AlGaN$_{2}$(0001)–Sc$_{5}$Sn$_{3}$ interface; DFT-r2SCAN; areal energy density of the interface: 0.57 J/m2